| compound | space group | case | theory | remark | result | measured |
|---|---|---|---|---|---|---|
| Be2S4SeZn3 | R3m | - | HSEsol | - | theoretical maximum bandgap in the neighbourhood of the Fermi energy 3.152 eV; theoretical energy gap between occupied and unoccupied states 3.152 eV | - |
| Si3Ta2Ti3 | Ama2 | - | r2SCAN | - | density of states within about 0.4 eV of the Fermi energy 0.711 states/eV per atom | - |
| AgBeGaS3 | P-1 | - | HSE06@PBE | - | theoretical minimum direct energy gap 3.183 eV | - |
| InGaNAs | P3m1 | (11-20) surface, 7.1 Å film | PBE | - | ionization energy 4.52 eV | - |
| GeSSnTe | R3m | antimony incorporated on the tin sublattice, 1 of 7 replaced | PBE | - | a 4.185 Å; lattice parameter c 21.27 Å; average distance from the dopant site to its 3 nearest neighbors 2.668 Å; per-atom volume change ΔV/V0 -0.243 % | - |
| (010) CoGeNiSi surface | Pmn2_1 | d_slab = 16.0 Å | r2SCAN | doubtful: it includes the strain energy of another functional's geometry | surface formation energy 2.34 J m⁻² | - |
| CoFe3NiPd | Amm2 | - | PET-OMat-S (machine-learned potential) | - | heat of formation 0.00 eV per atom | - |
| ordered Si0.5Ge0.5 | C2/m | neutral copper in an interstitial position, -1% equibiaxial strain in (11-20) ∥ cubic {110}, supercell size: 36 atoms | rSCAN | - | theoretical maximum bandgap in the neighbourhood of the Fermi energy 0.232 eV; theoretical energy gap between occupied and unoccupied states 0.000 eV | Si0.5Ge0.5 (alloy, amorphous): optical gap = 1.43 eV (film, hydrogenated a-Si,Ge:H, about 50 at.% Ge, magnetron sputtered, Tauc plot) |
| spinel magnesium indate | - | - | HSE06 | - | theoretical maximum bandgap in the neighbourhood of the Fermi energy 3.559 eV; theoretical energy gap between occupied and unoccupied states 3.559 eV | - |
| Sn4GeSeTe4 | R3m | (11-20) surface, 8.7 Å film | PBEsol | - | mean NN distance 2.854 Å; slab thickness d between the centres of the outermost atoms 6.823 Å; minimum interatomic distance 2.558 Å | - |
| Ag6NbO8V | C2 | - | PW91 | - | harmonic mean of the directional hole effective masses 1.484 m_e; mixing energy relative to Ag3VO4 and Ag3NbO4 in the C2/c structure 0.512 meV/atom | - |
| (100) ordered W0.5Mo0.5 surface | Cmmm | d_slab = 11.1 Å | r2SCAN | - | density of states within about 0.2 eV of the Fermi energy 0.867 states/eV per atom | - |
| InGaN2 | P3m1 | (11-20) surface, 10.1 Å film | RPBE | doubtful: it includes the strain energy of another functional's geometry | surface formation energy 1.09 J m⁻² | - |
| AlBN2 | Cm | - | PBE | - | cell volume per atom 9.1 Å³ per atom | - |
| (010) Al2As3B2Sb surface | Cm | d_slab = 7.4 Å | PBEsol+D3(BJ) | doubtful: it includes the strain energy of another functional's geometry | surface formation energy 1.02 J m⁻² | - |
| Ga9InN12Y2 | P1 | - | PBE | - | mixing energy relative to InGa3N4 and YGa3N4 in the Pm structure -0.835 meV/atom | - |